Computed values

Calculations on Nd3Cu4Ge4 [No. 71] with r2SCAN yield a field gradient Vzz (Cu) of -1.79 ×10²¹ V/m², a field gradient's asymmetry (Cu) of 0.62, a quadrupole coupling size (Cu) of 9.51 MHz and a highest NQR line (Cu) of 5.05 MHz.

With r²SCAN+rVV10, we obtain for Sr2BiSnSe5 [No. 36] a field gradient Vzz (Bi) of 19.2 ×10²¹ V/m², a field gradient's asymmetry (Bi) of 0.78, a quadrupole coupling size (Bi) of 195 MHz, a highest NQR line (Bi) of 30.9 MHz, a field gradient Vzz (Sn) of -11.8 ×10²¹ V/m² and a field gradient's asymmetry (Sn) of 0.91.

Calculations on MoO(OH) [No. 11] with r²SCAN+U+rVV10 yield a field gradient Vzz (Mo) of 4.28 ×10²¹ V/m², a field gradient's asymmetry (Mo) of 0.41, a quadrupole coupling size (Mo) of 2.27 MHz, a highest NQR line (Mo) of 0.662 MHz, a field gradient Vzz (H) of 1.65 ×10²¹ V/m² and a field gradient's asymmetry (H) of 0.01.

With r²SCAN+rVV10, we obtain for Ca6Ag2NS [P21/c] a field gradient Vzz (S) of -0.38 ×10²¹ V/m², a field gradient's asymmetry (S) of 0.33, a quadrupole coupling size (S) of 0.646 MHz and a highest NQR line (S) of 0.329 MHz.

With r2SCAN, we obtain for BaSr3Ag [No. 11] a field gradient Vzz (Ba) of -2.83 ×10²¹ V/m², a field gradient's asymmetry (Ba) of 0.19, a quadrupole coupling size (Ba) of 16.2 MHz, a highest NQR line (Ba) of 8.13 MHz, a field gradient Vzz (Ag) of -5.19 ×10²¹ V/m² and a field gradient's asymmetry (Ag) of 0.80.

With r²SCAN+U+rVV10, we obtain for RbBiMnI6 [No. 149] a field gradient Vzz (I) of -29.3 ×10²¹ V/m², a field gradient's asymmetry (I) of 0.98, a quadrupole coupling size (I) of 487 MHz and a highest NQR line (I) of 129 MHz.

With r2SCAN, we obtain for Sc4Au5Al [P4/mmm] a field gradient Vzz (Al) of -1.72 ×10²¹ V/m², a field gradient's asymmetry (Al) of 0.00, a quadrupole coupling size (Al) of 6.10 MHz and a highest NQR line (Al) of 1.83 MHz.

With r²SCAN+U+rVV10, we obtain for Tl2AgCuBr6 [No. 14] a field gradient Vzz (Tl) of 3.64 ×10²¹ V/m², a field gradient's asymmetry (Tl) of 0.97, a field gradient Vzz (Ag) of -1.97 ×10²¹ V/m², a field gradient's asymmetry (Ag) of 0.21, a field gradient Vzz (Cu) of -4.72 ×10²¹ V/m² and a field gradient's asymmetry (Cu) of 0.02.

Calculations on Ca3Ge3Mo2O12 [Ia-3d] with r²SCAN+U yield a field gradient Vzz (O) of 9.55 ×10²¹ V/m², a field gradient's asymmetry (O) of 0.41, a quadrupole coupling size (O) of 5.91 MHz and a highest NQR line (O) of 1.72 MHz.

Calculations on CeNi4Al [No. 65] with r2SCAN yield a field gradient Vzz (Al) of -2.14 ×10²¹ V/m², a field gradient's asymmetry (Al) of 0.91, a quadrupole coupling size (Al) of 7.58 MHz and a highest NQR line (Al) of 2.04 MHz.

Calculations on NbNi12Ga3 [No. 123] with r2SCAN yield a field gradient Vzz (Nb) of 1.67 ×10²¹ V/m², a field gradient's asymmetry (Nb) of 0.00, a quadrupole coupling size (Nb) of 12.9 MHz and a highest NQR line (Nb) of 2.16 MHz.

Calculations on C10H13NOS [No. 2] with r²SCAN+rVV10 yield a field gradient Vzz (O) of 16.0 ×10²¹ V/m², a field gradient's asymmetry (O) of 0.37, a quadrupole coupling size (O) of 9.87 MHz, a highest NQR line (O) of 2.89 MHz, a field gradient Vzz (N) of -7.11 ×10²¹ V/m² and a field gradient's asymmetry (N) of 0.48.

Calculations on VNiB [No. 63] with r2SCAN yield a field gradient Vzz (V) of 0.77 ×10²¹ V/m², a field gradient's asymmetry (V) of 0.82, a quadrupole coupling size (V) of 0.964 MHz, a highest NQR line (V) of 0.192 MHz, a field gradient Vzz (Ni) of 1.34 ×10²¹ V/m² and a field gradient's asymmetry (Ni) of 0.02.

Calculations on CaLa2Ni2 [No. 127] with r2SCAN yield a field gradient Vzz (Ca) of 1.34 ×10²¹ V/m², a field gradient's asymmetry (Ca) of 0.00, a quadrupole coupling size (Ca) of 1.33 MHz, a highest NQR line (Ca) of 0.284 MHz, a field gradient Vzz (La) of 7.55 ×10²¹ V/m² and a field gradient's asymmetry (La) of 0.17.

With r2SCAN, we obtain for Ag4Zn5Ga2 [No. 10] a field gradient Vzz (Ga) of 4.82 ×10²¹ V/m², a field gradient's asymmetry (Ga) of 0.54, a quadrupole coupling size (Ga) of 19.9 MHz and a highest NQR line (Ga) of 10.4 MHz.

With r2SCAN, we obtain for Mg2ZnGa3 [No. 69] a field gradient Vzz (Zn) of 6.65 ×10²¹ V/m², a field gradient's asymmetry (Zn) of 0.00, a quadrupole coupling size (Zn) of 19.6 MHz and a highest NQR line (Zn) of 5.89 MHz.